First-principles data

| formula | space group | theory | remark | result |
|---|---|---|---|---|
| Sm<sub>2</sub>Mo<sub>2</sub>C<sub>3</sub> | C2/m, No. 12 | DFT-r2SCAN | 4f levels left out | calculated band gap 0.00 eV |
| Sr<sub>2</sub>YUO<sub>6</sub> | P2<sub>1</sub>/c, No. 14 | r²SCAN+U | the magnetic order is undecided | largest atomic moment 0.90 μB; magnetisation 0.08 T; lead of parallel spins over the best other order 0.0 meV per magnetic atom |